{"formula": "BaCuCrTe3", "sg": "P21/m", "case": "(010) surface, 6.3 Å film", "xc": "PBEsol", "net magnetic moment μ [μB per atom]": 0.50}